We ran HSE06 on V_Cu^0 (site 1 of 3) in AuCu5 [Cmmm] (36-atom simulation cell) and found that its N(E) within ~0.4 eV of E_F is 0.226 states/eV per atom. When Ti2PtAl3 [P63/mmc] is calculated with PBEsol, the N(E) within ~0.4 eV of E_F is 0.952 states/eV per atom, the spin polarization P close to the Fermi level is -2.68 % and the largest local spin magnetic moment μ_spin is 0.197 μ_B. We ran WC on Sc3In7 [P-1] and found that its N(E) within ~0.4 eV of E_F is 0.540 states/eV per atom. We ran LDA on Cu substituting for Pd in ZrPd2Au [I4/mmm] (1 in 16) and found that its N(E) within ~0.4 eV of E_F is 0.377 states/eV per atom.